Calculated properties

RPBE//rev-vdW-DF2 predicts that the bond-breaking step that turns adsorbed Al(CH3)3I into adsorbed Al(CH3)3 plus iodine adatom on Al/Sc-terminated Al3Sc(111) (remark: this method puts whole depositions too far uphill; an adsorbate has partly split) has a reaction energy with each species adsorbed separately of -0.22 eV. optB88-vdW//rev-vdW-DF2 predicts that the surface reaction AlF2I* → AlF2* + I* on the Al-terminated γ-TiAl(110) surface (remark: this method puts whole depositions too far uphill) has a reaction energy with each species adsorbed separately of 0.29 eV. RPBE//rev-vdW-DF2 predicts that the reaction CHCHCC* → C2H2* + C2* on Mo(321) (remark: not checked against measurements) has a reaction energy with each species adsorbed separately of -0.61 eV. r2SCAN+rVV10//rev-vdW-DF2 gives the reaction Mo((CH3)3CN)2(N(CH3)2)(NH2)* → Mo((CH3)3CN)2(N(CH3)2)(NH)* + H* on Mo/N-terminated β-Mo2N(001) (remark: this method puts whole depositions too far uphill; the program warned about an electronic state) a reaction energy with each species adsorbed separately of 0.31 eV. optB88-vdW//rev-vdW-DF2 predicts that the H-transfer step from adsorbed CH2C to the Rh(211) surface, CH2C* → CHC* + H* (remark: not checked against measurements) has a reaction energy with each species adsorbed separately of -0.46 eV. r2SCAN+rVV10 gives the reaction OH* + aniline → NHPh* + H2O (surface group's replacement) on bixbyite-structure Y2O3(111) surface hydroxylated with 3.1 bridge-bonded OH per nm² (1.94 nm² cell) (remark: not checked against measurements; the product isn't quite the equation's) an E(separated products) − E(separated reactants) of 0.68 eV, an E(adsorbed products) − E(separated reactants), before desorption of -0.69 eV and a desorption energy of the gaseous product of 1.37 eV. RPBE//r2SCAN+rVV10 predicts that the reaction Ru(EtCp)2 → C14H17Ru* + H* (by C-H scission; Ru(EtCp)2 = bis(ethylcyclopentadienyl)ruthenium) on bare copper(111) (0.88 nm² cell) (remark: not checked against measurements) has a reaction energy from the separated reactants to the adsorbed products of 1.76 eV. rev-vdW-DF2 gives the reaction CH3CHCH2* → CH2CHCH2* + H* on Ru(0001) (remark: not checked against measurements) a reaction energy with each species adsorbed separately of -0.39 eV. optB88-vdW//rev-vdW-DF2 predicts that the H-transfer step from adsorbed PH3 to the Ir(111) surface, PH3* → PH2* + H* (remark: not checked against measurements) has a reaction energy with each species adsorbed separately of -0.67 eV. optB88-vdW//r2SCAN+rVV10 gives the reaction RuO3(OH)* + H2 → RuHO2(OH)2* on Cu2O(100) with 5.6 bridging OH per nm² (a model of copper's native oxide), carrying the product of O-H* + RuO4 → O-RuO3(OH)* (1.43 nm² cell) (remark: not checked against measurements; its electronic state is in doubt; the precursor's own reaction is doubtful) a reaction energy from the separated reactants to the adsorbed products of -0.15 eV. optB88-vdW//rev-vdW-DF2 gives the reaction SiClF2* → SiClF* + F* on Si-terminated NbSi2(10-12) (remark: not checked against measurements) a reaction energy with each species adsorbed separately of 0.25 eV. rev-vdW-DF2 gives Ti(CH3)* → Ti(CH2)* + H* on the Si-terminated C54-TiSi2(111) surface (remark: this method puts whole depositions too far uphill) a reaction energy with each species adsorbed separately of 0.22 eV. RPBE//rev-vdW-DF2 predicts that the reaction MoOBr2* → MoOBr* + Br* on Si-terminated tetragonal MoSi2(112) (remark: this method puts whole depositions too far uphill) has a reaction energy with each species adsorbed separately of -0.92 eV. r2SCAN+rVV10 predicts that the etch step *WCl5 + *Cl → WCl6(g) (the W is an adatom, and takes Cl from the terrace) on W(110) with 3.5×10¹⁴ cm⁻² Cl adsorbed on the terrace (1.13 nm² cell) (remark: not checked against measurements) has an energy of reaction with the products at infinite separation of 7.72 eV. HSE06-D3(BJ)//r2SCAN+rVV10 gives the reaction OH* + Hhfac → hfac* + H2O (Hhfac = hexafluoroacetylacetone (enol)) on amorphous SiO2 surface with an OH density of 4.1 nm⁻² (1.45 nm² cell) (remark: not checked against measurements; one patch of a glass that a learned potential made; the slab has a lower form) a reaction energy from the separated reactants to the adsorbed products of -0.30 eV, an E(separated products) − E(separated reactants) of 0.01 eV and a desorption energy of the gaseous by-product of 0.31 eV. optB88-vdW//rev-vdW-DF2 predicts that the reaction NH3* → NH2* + H* on Si-terminated HfSi(210) (axes b < c < a) (remark: not checked against measurements) has a reaction energy with each species adsorbed separately of 0.23 eV.